First-principles data

| formula | symmetry | system | method | result | experiment |
|---|---|---|---|---|---|
| Ag$_{2}$PbAlF$_{8}$ | P$\bar{1}$ | - | r²SCAN shifted to the HSE06 gap | calculated onset–gap separation (E$_{onset}$ − E$_{gap}$) 0.10 eV; photon energy at which the direct absorption coefficient reaches 10 μm⁻¹ 0.83 eV; α$_{dir}$(589 nm) 2.1 per μm; ideal PCE at 0.5 μm absorber thickness (direct transitions only) 16.9 % | - |
| PaSc$_{2}$Os$_{3}$ | P$\bar{3}$m1 | - | r2SCAN meta-GGA | interband ε$_{2}$ at 3 eV 22; interband ε$_{2}$ at 5 eV 14 | - |
| GdYRu$_{2}$Si$_{4}$ | Pm | Gd-155 Mossbauer data | r2SCAN meta-GGA | Gd isomer shift relative to the SmPd$_{3}$ source 0.58 mm/s; e²qQ for Gd 1.18 mm/s; zz component of the Gd electric-field-gradient tensor in its principal axis system 2.68 ×10²¹ V/m²; asymmetry parameter η of the Gd EFG tensor 0.16 | - |
| SrPtAs | P-6m2 | - | r2SCAN meta-GGA | wavelength of the dip in R(λ) 450 nm; reflectivity at the bottom of the spectral dip 32 % | - |
| RbHg$_{2}$Cl$_{5}$ | P2$_{1}$/m | - | r²SCAN+rVV10 | mean Rb Bader volume 29.4 Å^3; mean Hg Bader volume 23.2 Å^3; mean Cl Bader volume 30.4 Å^3 | - |
| Y2CuAu3Si4 | P-4m2 | - | r2SCAN meta-GGA | mean Y Bader volume 15.4 Å^3; mean Cu Bader volume 13.8 Å^3; mean Au Bader volume 24.1 Å^3; mean Si Bader volume 15.5 Å^3 | - |
| SrMn$_{4}$F$_{12}$ | Im$\bar{3}$m | - | r²SCAN+U | Drude plasma energy ħΩ_p 2.39 eV; Fermi velocity v$_{F}$ (rms) 4.50 ×10⁵ m/s; ρ·λ 39.6 ×10⁻¹⁶ Ω m²; spin polarisation of the current 100 % | - |
| Sc$_{4}$Ru$_{7}$As$_{6}$ | Im$\bar{3}$m | - | r2SCAN meta-GGA | incompressibility K 182 GPa | - |
| K$_{2}$TlCu$_{2}$Cl$_{6}$ | P$\bar{1}$ | - | r²SCAN+rVV10 | closest Cu–Cl contact distance 2.18 Å; closest Tl–Cl contact distance 3.01 Å; closest K–Cl contact distance 3.04 Å | - |
| Zr$_{12}$AlSn$_{3}$ | P4/mmm | - | r2SCAN meta-GGA | closest Zr–Al contact distance 3.09 Å; distance between nearest zirconium atoms 3.09 Å; closest Zr–Sn contact distance 3.14 Å | - |
| wurtzite cadmium sulfide | P6$_{3}$mc | - | GW (G0W0 from r²SCAN) | calculated band gap 2.48 eV | band gap 2.42 eV (bulk) |
| K2B12H12 | Fm-3 | - | r2SCAN meta-GGA | conduction-band effective mass 0.58 m_0 | - |